{"formula": "interstitial C at the coincidence interface of C54 TiSi2(001) with N-terminated wurtzite AlN(000-1)", "case": "1 solute per 0.79 nm², 4:9 surface-cell coincidence, twist 0.1°, AlN strain 2.5% and 1.9%, axes set so that a < b < c", "xc": "RPBE", "remark": "the same calculation in r2SCAN missed its lab check; an idealized interface, with no sites tried inside the AlN; the fracture surfaces are metastable; the conductor would break within itself first; includes a transfer of charge that parted faces wouldn't have", "Rice-Wang change in cleavage work per impurity atom (negative when embrittling), impurity left on the AlN side of the cleaved interface [eV]": -1.24}
{"formula": "hexagonal elemental ruthenium", "sg": "P6_3/mmc", "case": "cleavage through a sheet of Zr on Ru sites in the (0001) plane, Γ_Zr = 3.95 nm⁻² (1 per 4 primitive 2D cells), cell charge q = 0, cleaved between atomic planes spaced by 2.13 Å", "xc": "r2SCAN", "traction at a rigid opening displacement of 0.25 Å [GPa]": 27.9, "traction at a rigid opening displacement of 0.45 Å [GPa]": 34.6, "traction at a rigid opening displacement of 0.57 Å [GPa]": 35.4, "traction at a rigid opening displacement of 0.65 Å [GPa]": 35.2, "traction at a rigid opening displacement of 0.9 Å [GPa]": 31.7, "traction at a rigid opening displacement of 1.4 Å [GPa]": 20.8}
{"formula": "Al8SbAs7", "sg": "F-43m", "case": "Mo on Al's site, an ordered alloy, on the 16e site with 3 As + 1 Sb neighbours at a mean 2.49 Å, with the pure elements as reservoirs", "xc": "r2SCAN with HSE06 band edges", "remark": "not checked against measurements", "formation energy (EF = Eg/2) [eV]": 2.83, "ground-state defect charge for EF − EV = Eg/2 [e]": 1}
{"formula": "TaAl3", "sg": "I4/mmm", "case": "D022 structure, in uniaxial strain normal to (100), lateral lattice held", "xc": "r2SCAN", "length of the most stretched Al–Al bond at 0% tensile strain [Å]": 2.710, "length of the most stretched Al–Al bond at 1.2% tensile strain [Å]": 2.727, "length of the most stretched Al–Al bond at 3% tensile strain [Å]": 2.751, "length of the most stretched Al–Al bond at 6% tensile strain [Å]": 2.793, "length of the most stretched Al–Al bond at 9% tensile strain [Å]": 2.835, "length of the most stretched Al–Al bond at 12% tensile strain [Å]": 2.878}
{"formula": "(001)-oriented monoclinic ZrO2 after surface hydroxylation (7.5 × 10¹⁴ OH/cm² in bridging sites)", "case": "N atom (in C12H29N3Ta; bonded to 2 C and Ta) of the adsorbed product of the step O-H* + Ta(NtBu)(NEt2)3 → O-Ta(NtBu)(NEt2)2* + HNEt2, adsorbate coverage of 0.93 per nm²", "xc": "PBEsol ΔSCF on r2SCAN+rVV10 geometries", "remark": "its lab check passed, but had no case like this; the product may have lower forms", "N 1s core ionization energy (relative to the vacuum level of the surface with no adsorbate, calibrated using one experimental peak) [eV]": 402.59}
{"formula": "CaF2(111)", "case": "reaction Ca* + F* + Ga(NMe2)3(g) → Ca(NMe2)* + GaF(NMe2)2(g) at a top Ca atom (originally bonded to 7 F), 1.52 nm² cell", "xc": "r2SCAN+rVV10", "remark": "not checked against measurements", "ligand uptake energy (negative = exothermic) [eV]": 1.46}
{"formula": "clean NiSi(010) surface (indexed in Pnma with b as the shortest axis)", "case": "reacted WCl5 (split into Cl4W (on Ni and Si) and Cl (on Si)), adsorbate coverage of 0.89 per nm²", "xc": "r2SCAN on r2SCAN+rVV10 geometries", "remark": "the thin slab distorts; the surface is metastable, as it has a lower form; other products may be lower", "adsorbate-modified work function [eV]": 5.17}
{"formula": "a-Ga-Zn-O (cation ratio Ga:Zn = 1:2)", "case": "Zn atom (neighbours O at 1.93, 1.94 and 2.00 Å; H at 1.69 Å; nearest metal Ga at 2.90 Å; 1.69 Å from the defect) at interstitial H (charge -1; as H on metal; nearest metals Zn at 1.7 Å, Ga at 1.8 Å, Ga at 2.7 Å, Zn at 2.8 Å and Zn at 3.0 Å)", "xc": "r2SCAN ΔSCF", "remark": "not checked against measurements; a learned potential made the glass; usually not the lowest form at this charge; includes a lasting rearrangement of the glass; without the cell's charged background, about 0.2 eV higher per unit of positive charge", "Zn 2p XPS binding energy shift vs. the mean over Zn atoms in the defect-free film [eV]": 0.00}
{"formula": "a-Ga-Zn-O (cation ratio Ga:Zn = 2:1)", "case": "O atom (bonded to 3 Ga; 3.75 Å from the defect) at interstitial H (charge +1; as a hydroxyl; nearest metals Zn at 2.3 Å, Ga at 2.4 Å, Zn at 2.8 Å, Ga at 3.0 Å and Ga at 3.1 Å)", "xc": "r2SCAN", "remark": "not checked against measurements; a learned potential made the glass; without the cell's charged background, about 0.2 eV higher per unit of positive charge; with the core hole its sign may differ", "O 1s BE shift (initial state only) vs. mean O BE of the defect-free film [eV]": 0.61, "initial-state O 1s core-level binding energy shift relative to the same atom in the defect-free structure [eV]": -0.03}
{"formula": "zircon-type ZrSiO4", "case": "La-on-Zr substitution (La(Zr)), charge 0, spin 1/2, about C1 symmetry, nucleus: O with 1 Si at 1.65 Å and 1 Zr at 2.11 Å, with the most spin", "xc": "PBEsol on HSE06 geometries", "remark": "the defect's images may have set the spin's place", "isotropic hyperfine interaction with the oxygen-17 nucleus [MHz]": -31.5, "¹⁷O anisotropic HFCC A_aniso (A∥ = A_iso + 2A_aniso) [MHz]": -66.8, "nuclear quadrupole coupling constant of ¹⁷O [MHz]": -6.08, "spin-up minus spin-down electron count in the atom's Voronoi cell [electrons]": 0.421}
{"formula": "argutite (germanium(IV) oxide)", "case": "complex formed by a F-on-O substitution and a missing O atom (F(O)–v(O)), charge 0, spin 1/2, about C2v symmetry, nucleus: O with 3 Ge at 1.85 to 1.87 Å, 1.87 Å from the atom with the most spin, mean of 2 alike", "xc": "DD-PBE0 on HSE06 geometries", "isotropic hyperfine interaction with the oxygen-17 nucleus [MHz]": -56.6, "¹⁷O anisotropic HFCC A_aniso (A∥ = A_iso + 2A_aniso) [MHz]": -8.54, "nuclear quadrupole coupling constant of ¹⁷O [MHz]": 7.40, "spin-up minus spin-down electron count in the atom's Voronoi cell [electrons]": 0.052}
{"formula": "aqueous cleavage of the Si-C bond of SiF3-C2H5 (a cluster model of a low-k film, as made or after a plasma) by HF2⁻", "case": "3 additional explicit water molecules, 1 M etchant, associative mechanism", "xc": "LC-ωPBE-D3(BJ)/SMD//B3LYP-D4", "remark": "this method missed its lab check", "ΔG‡ at 25 °C (maximum rise in G from the reactants or any prior minimum) [kJ mol⁻¹]": 121.0, "common logarithm of the transition-state theory (TST) rate per bond per second in 1 molar etchant at 25 °C": -8.4}
{"formula": "ScAl", "sg": "Pm-3m", "case": "Os migration by the vacancy mechanism, on Al's site, paired with a vacancy of Al", "xc": "optB86b-vdW on r2SCAN geometries", "remark": "the same calculation in r2SCAN missed its lab check", "activation energy of diffusion at a fixed vacancy concentration [eV]": 2.73}
{"formula": "AlN(0001) with 3/4 ML of F (1 ML = one per top-layer Al atom)", "case": "surface Al atom (bonded to 3 N, and to O of the adsorbate; 1.8 Å below the adsorbate-free surface's top heavy atom) beside intact adsorbed H2O, adsorbate coverage of 1.00 per nm²", "xc": "HSE06 ΔSCF on r2SCAN+rVV10 geometries", "remark": "its lab check passed, but had no case like this; the slab has an unscreened polarization field; the slab's own field lowers the top's lines by roughly 0.55 eV against the substrate's; its calibration, in a metal, may not carry over; a bond of the surface opens", "Al 2p3/2 core ionization energy (relative to the vacuum level of the surface with no adsorbate, calibrated using one experimental peak) [eV]": 80.36}
{"formula": "gas-phase dissociation Zr(OMe)4(SMe2) → Zr(OMe)3(SMe2) + OCH3", "xc": "ωB97M-V//ωB97X-D3(BJ)", "remark": "not checked against measurements", "0 K bond dissociation energy [eV]": 4.81}
{"formula": "(0001) facet of LaF3", "case": "ligand transfer F* + AlCl2(CH3) → Cl* + AlFCl(CH3), which hands Cl to a top La atom (originally bonded to 9 F), in-plane supercell area: 1.33 nm2", "xc": "rev-vdW-DF2//r2SCAN+rVV10", "remark": "r2SCAN+rVV10 missed its lab check on barriers; a higher saddle may lie on the way; a lower path may exist; other bonds change too", "ΔE‡ relative to the adsorbed state [eV]": 0.86, "transition state energy with respect to the separated reactants [eV]": -1.05, "reverse reaction barrier with the products still adsorbed [eV]": 1.36, "overall barrier including desorption (largest rise from any state to a later one) [eV]": 2.10}
{"formula": "tetragonal copper dialuminide", "sg": "I4/mcm", "case": "Si-C pair (Si on Cu's site and interstitial C), θ-type cell of 96 sites, r = 3.83 Å, 1 common host neighbour, 4 Al around C", "xc": "r2SCAN", "change in relaxation volume upon pair formation [Å3]": 0.3, "largest displacement among the host lattice atoms [Å]": 0.18, "Bader charge on Si [e]": -2.07, "minimum Si-Cu distance [Å]": 2.34, "displacement of Si from the ideal lattice site [Å]": 0.02, "Bader charge on C [e]": -2.63}
{"formula": "free-standing (001) slab of monoclinic (P21/c) Hf0.5Zr0.5O2 with 6 cation layers", "case": "Hf and Zr in alternate planes, 2×1 cell, bare, doped with 1 Y for Hf and 1 interstitial H per 53 Å² cell, dopants in the second cation layer at the face with the lower vacuum level before doping", "xc": "r2SCAN on r2SCAN+rVV10 geometries", "remark": "the same calculation in r2SCAN+rVV10 missed its lab check; includes a move of the H to the surface", "Y segregation energy relative to the slab centre (negative if favourable) [eV per Y]": -0.992}
{"formula": "Ni2Si", "sg": "Pnma", "case": "Pd migration by the vacancy mechanism, on Ni's site, paired with a vacancy of Ni, axes b < a < c", "xc": "optB86b-vdW on r2SCAN geometries", "remark": "the same calculation in r2SCAN missed its lab check", "activation energy of diffusion at a fixed vacancy concentration [eV]": 1.22}
{"formula": "α-cristobalite SiO2(101) slab with 4.9 single Si–OH groups per square nanometer of surface", "case": "reaction O-SiCl3* + H2O + pyridine → O-SiCl2(OH)* + pyridine·HCl (co-reactant's ligand exchange; following O-H* + SiCl4 → O-SiCl3* + HCl; the grafted Si is bonded to one O of the surface), computational cell spanning 1.63 nm^2", "xc": "r2SCAN+rVV10", "remark": "not checked against measurements", "ΔE_coads, both molecules before reaction, negative if bound [eV]": -1.73, "reaction energy from separated reactants to separated products [eV]": -0.76, "E_rxn at the preferred site among those considered (non-interacting reactants to non-interacting products) [eV]": -1.03, "net energy change for adsorption plus surface reaction, starting from separated reactants and excluding product desorption [eV]": -2.26, "ΔE for desorption of the volatile product [eV]": 1.50}
{"formula": "hydroxylated monoclinic HfO2(001), with 7.6 bridging OH per nm²", "case": "band of the bend of OH bonded to two Hf (mixed with the antisymmetric Hf-O stretch of O bonded to three Hf; the 4th highest in wavenumber of 4 such; one mode per cell) at the reacting site after the step O-H* + O-HfCl3* → (O)2HfCl2* + HCl (earlier: HfCl4 binds at O-H and loses Cl as HCl; one surface proton had also moved), 1.1 nm² cell", "xc": "rev-vdW-DF2", "remark": "not checked against measurements; the product may have lower forms", "integrated IR absorption intensity per cell, polarised along the surface normal [km/mol]": 15}
{"formula": "aluminum-doped wurtzite ZnO (12.5% of the cation sites) with 6.25% compensating cation vacancies", "case": "cell relaxed to zero stress, single Zn39Al6O48 SQS, all units switched together via the layered hexagonal phase", "xc": "HSE06 on r2SCAN+rVV10 geometries", "calculated band gap (at the transition state) [eV]": 2.93}
{"formula": "bixbyite yttrium sesquioxide", "case": "complex formed by a N-on-O substitution and a N-on-O substitution (N(O)–N(O)), ground-state structure at each charge state q", "xc": "r2SCAN", "remark": "the supercell may bias an open shell's anisotropy; not checked against measurements", "lowest diagonal component of the elastic dipole tensor in its principal axes, for charge state +3 and a Fermi level at the valence band edge (positive if it swells the crystal) [eV]": 6.3, "middle of the three eigenvalues of the elastic dipole P, charge state q = +3, Fermi level pinned at the VBM, P > 0 for expansion [eV]": 12.0, "maximum eigenvalue of the elastic dipole tensor Pij for q = +3 and EF = E_VBM (positive = expansive) [eV]": 15.4}
{"formula": "perovskite BaTiO3 supercell of 8 formula units with 1 Ti replaced by Sc and another 1 by Nb", "case": "lowest-energy configuration found, zero stress, space group Cm, pseudocubic axes with a ≤ b ≤ c", "xc": "r2SCAN+rVV10", "remark": "not checked against measurements; includes local shifts around the defects", "average polar displacement of Ti along a [Å]": 0.080, "average Ti polar off-centering along b [Å]": 0.080, "average polar displacement of Ti along c [Å]": 0.144}